First-principles data

AlHfPtPd (F-43m)
functional: LDA
N(E) within ~0.2 eV of E_F: 0.552 states/eV per atom
mean carrier speed at the Fermi energy: 5.022 10⁵ m/s

Rb2PdAsP (P21/m, monoclinic), (001)-plane biaxial strain: -1.2%
functional: PBEsol
energy difference ΔE with respect to the unstrained lattice: 0.787 meV/atom
average of the two in-plane principal stresses (tension taken as positive): -0.373 GPa

ordered Mg0.2Cd0.8Te (I-4m2, tetragonal), (001)-plane biaxial strain: -2%
functional: PET-OMat-S (machine-learned potential)
energy difference ΔE with respect to the unstrained lattice: 3.307 meV/atom
average of the two in-plane principal stresses (tension taken as positive): -0.750 GPa

CaMgTe2 (P4/mmm, tetragonal)
functional: B1WC
remark: doubtful: it includes the strain energy of another functional's geometry
ΔH_mix relative to CaTe (Fm-3m) and MgTe (Fm-3m): 50.99 meV/atom

LiCuS (P-6m2, hexagonal)
functional: LDA
remark: without LO-TO splitting
highest optical phonon frequency at Γ: 334 cm^-1

Zn2Cd3SSe4 (Imm2, orthorhombic), (001)-plane biaxial strain: -0.75%
functional: HSE06
volume per atom: 25.7 Å³/atom

RaAuTeF (P4/nmm, tetragonal)
functional: PET-MAD-S 1.6 (machine-learned potential)
remark: doubtful: it relaxed to a cell whose proportions differ from the given one's by over 8%; without LO-TO splitting
highest optical phonon frequency at Γ: 205 cm^-1

V2PdAgS4 (P-3m1)
functional: HSE06
calculated band gap E_g: 0.00 eV

CrP2 (P-6m2, hexagonal)
functional: BEEF-vdW
compression modulus: 132 GPa

insoluble anhydrite (CaSO4), under uniaxial strain of -0.8% in the [100] direction
functional: HSE06
calculated min. direct gap: 8.629 eV

AuCN (P6mm, hexagonal)
functional: PET-OMAD-S+D3(BJ) (machine-learned potential)
remark: doubtful: it relaxed to a cell whose proportions differ from the given one's by over 8%
ΔE_f: 0.47 eV per atom

C5P4 (R3c, rhombohedral), P = 1.5 GPa
functional: r2SCAN
calculated min. direct gap: 2.451 eV